Computed values

* La₆SbSe₅ (#12): r2SCAN+rVV10 absorption of a small sphere in water (400 to 700 nm) 18 μm²/μm³, absorption of a small sphere in water (700 to 1350 nm) 27 μm²/μm³
* CoMgO₃ (#2): r2SCAN+U Neel temperature 21 K, mean field temperature 35 K, Curie Weiss temperature -31 K, magnon bandwidth 20 meV, fastest magnon speed 7.3 km/s, slowest magnon speed 2.6 km/s
* Rh₂MgY (#225): DFT (r2SCAN) mean Bader basin volume (Y) 13.6 Å³, mean Bader basin volume (Mg) 5.7 Å³, mean Bader basin volume (Rh) 25.1 Å³
* Mg3Ni2Ga9 (Immm): DFT (r2SCAN) interband ε2 (0.5 eV) 46, interband ε2 (0.75 eV) 45, interband ε2 (1 eV) 40, interband ε2 (1.25 eV) 54, interband ε2 (1.5 eV) 47, interband ε2 (2 eV) 33
* In₂Mg₂Ca₂Sr (#166): DFT (r2SCAN) resistivity times mean free path along worst axis 67.2 ×10⁻¹⁶ Ω m²
* ZnNaF₄ (#14): r2SCAN shifted to the HSE06 gap calculated onset above band gap 0.04 eV, onset of direct absorption at 10 per μm 2.00 eV, direct absorption at 589 nm 27 per μm, efficiency of an ideal solar cell 0.5 μm thick by direct absorption 22.6 %
* La4GeS3 (I4/mmm): r2SCAN+rVV10 (remark: metallic, and in good metals electrons carry most of the heat) bulk over shear modulus 1.75, longitudinal sound speed 4.93 km/s, transverse sound speed 2.81 km/s, mean sound speed 3.12 km/s, Debye temperature 311 K, minimum lattice thermal conductivity 0.66 W/(m K)
* C₁₆H₁₆CuO₄ (#2): r2SCAN+rVV10 hole mass (at 3° from a) 4.2 m_e, hole mass (at 11° from [01−1]) 19 m_e